* In₅Pb (Cmmm): r2SCAN G-modulus 4 GPa, tensile modulus 12 GPa
* BaAg₂SnS₄ (I222): r²SCAN+rVV10 G-modulus 18 GPa, tensile modulus 46 GPa
* Rb₂Ca(CO₃)₂ (R-3m): r²SCAN+rVV10 G-modulus 22 GPa, tensile modulus 57 GPa
* CuHg₃Cd₈Te₁₂ (P1): r²SCAN+rVV10 G-modulus 12 GPa, tensile modulus 32 GPa
* Ti₄AgGaC₂ (P-6m2): r2SCAN G-modulus 79 GPa, tensile modulus 200 GPa
* MgRhGe (P4/nmm): r2SCAN G-modulus 45 GPa, tensile modulus 120 GPa
* SrRhBi (P21/c): r2SCAN G-modulus 16 GPa, tensile modulus 44 GPa
* VMnFe4Si2 (R-3m): r2SCAN G-modulus 140 GPa, tensile modulus 351 GPa
* CsZnAlF6 (Pnma): r2SCAN G-modulus 35 GPa, tensile modulus 86 GPa
* La₈Ga₂Ti₂O₁₉ (P-1): r2SCAN G-modulus 50 GPa, tensile modulus 131 GPa
* NdPdZn (P-62m): r2SCAN G-modulus 28 GPa, tensile modulus 77 GPa
* Fe₃GaSi₂ (P6/mmm): r2SCAN G-modulus 97 GPa, tensile modulus 240 GPa
* PtCu₅Al₂ (Pbam): r2SCAN G-modulus 53 GPa, tensile modulus 144 GPa
* NaAgGa₂O₄ (I-4): r2SCAN G-modulus 30 GPa, tensile modulus 81 GPa
* AgMg₂AlSe₄ (I-42m): r²SCAN+rVV10 G-modulus 17 GPa, tensile modulus 47 GPa
* RhAu₄ (I4/m): r²SCAN+rVV10 G-modulus 39 GPa, tensile modulus 110 GPa
* GdAu (Pm-3m): r2SCAN G-modulus 32 GPa, tensile modulus 85 GPa
* KGdCuO₃ (C2/m): r²SCAN+U+rVV10 G-modulus 52 GPa, tensile modulus 132 GPa
* zinc cyanamide (R-3m): r2SCAN G-modulus 34 GPa, tensile modulus 93 GPa
* Mn₃Ni₅ (Cmmm): r2SCAN G-modulus 96 GPa, tensile modulus 241 GPa
* Ba₅Nb₃O₁₂F (P6₃/m): r²SCAN+rVV10 G-modulus 25 GPa, tensile modulus 67 GPa
* Rb₃(SeH)Se (P2₁/c): r²SCAN+rVV10 G-modulus 6 GPa, tensile modulus 16 GPa
* Y3MnAu5 (R-3): r2SCAN G-modulus 28 GPa, tensile modulus 78 GPa
* Pd₄Ag₃ (Immm): r2SCAN G-modulus 48 GPa, tensile modulus 129 GPa
* NdRuAsO (P4/nmm): r2SCAN G-modulus 52 GPa, tensile modulus 134 GPa
* Ba₄Al₅ (P6₃/mmc): r2SCAN G-modulus 22 GPa, tensile modulus 53 GPa
* ordered ZnTe₀.₅Se₀.₅ (I-42d): r²SCAN+rVV10 G-modulus 27 GPa, tensile modulus 71 GPa
* Sm₈IrPd₇Sb₁₆ (I-4m2): r2SCAN G-modulus 32 GPa, tensile modulus 83 GPa
* Zr₆PtSn (Pm-3): r2SCAN G-modulus 49 GPa, tensile modulus 129 GPa
* MgFeGaO₄ (P4₁22): r2SCAN G-modulus 94 GPa, tensile modulus 241 GPa
* V2SnC MAX phase (P63/mmc): r2SCAN G-modulus 82 GPa, tensile modulus 204 GPa
* Y₂Zr₃Ge₄ (Pnma): LDA G-modulus 67 GPa, tensile modulus 170 GPa